{"compound": "Mg2Cd3Zn3O8", "space_group": "P3m1", "method": "SevenNet-0 (machine-learned potential)", "remark": "without LO-TO splitting", "highest Γ-point phonon frequency [cm-1]": 558}